[DFT-HSE06] CaZnSbH (space group R-3m), (11-20) surface, 4.3 Å film: calculated smallest direct gap = 2.474 eV